Fe₉Mn₃O₁₆ (space group #8) was studied in r2SCAN+U, where its magnetic moment equals 0.75 μB/atom.